With G₀W₀@r2SCAN, we obtain for Cs$_3$(SH)S (P2$_1$/c, No. 14) (gap: G0W0) a calculated G0W0 direct quasiparticle gap of 3.66 eV. Calculations on fluoranil (C$_6$O$_2$F$_4$) (P2$_1$/c, No. 14) (gap: G0W0) with G₀W₀@r2SCAN yield a calculated G0W0 direct quasiparticle gap of 4.38 eV. With G₀W₀@r2SCAN, we obtain for BaW$_2$O$_6$ (C2/m, No. 12) (gap: G0W0) a calculated G0W0 direct quasiparticle gap of 3.06 eV. With G₀W₀@r2SCAN, we obtain for Ba$_8$Pt$_8$MoTe$_7$O$_{48}$ (P312, No. 149) (gap: G0W0) (remark: may be a smaller cell's indirect gap) a calculated G0W0 direct quasiparticle gap of 3.59 eV. Calculations on cotunnite (lead chloride) (Pnma, No. 62) (gap: G0W0) with G₀W₀@r2SCAN yield a calculated G0W0 direct quasiparticle gap of 5.77 eV. Calculations on K2(NO2)(NO3) (P1) (gap: G0W0) with G₀W₀@r2SCAN yield a calculated G0W0 direct quasiparticle gap of 7.14 eV. Calculations on La(HCO2)3 (R3m) (gap: G0W0) with G₀W₀@r2SCAN yield a calculated G0W0 direct quasiparticle gap of 8.13 eV.